Calculated properties

Calculations on the reaction Si-CH3 + HBr → Si-Br + CH4 of one molecule with one Si-CH3 bond in amorphous Si$_{40}$C$_{44}$H$_{60}$ (SiC:H, [H] = 42 at.%) (at one 1.89 Å bond picked as typical, with the attacked Si bonded to 3 C and 1 Si, and the leaving C to 3 H and 1 Si at angles of 107°, 107° and 119° to the bond, at the transition state) with r²SCAN+rVV10 (remark: the glass is a bond-switching model; the highest of 2 saddles) yield a distance from the attacked Si to the leaving C of 2.43 Å, a distance from the attacked Si to the molecule's Br of 3.38 Å, a distance from the molecule's Br to the transferred H of 2.47 Å and a distance from the leaving C to the transferred H of 1.12 Å.